Simulation summary

1. TiAl₇ (Fm3̄m): PBEsol electronic density of states near the Fermi level (within about 0.2 eV) 0.655 states/eV per atom, elastic stiffness coefficient c11 139.0 GPa, elastic stiffness coefficient c12 73.70 GPa